When La4Ir4ZnPd3 intermetallic (P2/m, #10) is calculated with PET-OMAD-S (machine-learned potential), the G_VRH is 39.50 GPa, the E_VRH is 108.1 GPa, the ω_max(Γ) of the simulation cell is 236.0 1/cm, the formation energy referenced to the Imma phases of LaIrPd and LaIrZn is -32.78 meV/atom, the Poisson's ratio (Hill) is 0.368 and the polycrystalline longitudinal sound velocity is 3.885 km/s. We ran GGA-PBEsol on a (0 1 0)-oriented fergusonite gadolinium niobate surface (11.0 Å thin film) and found that its surface energy is 1.22 J m-2.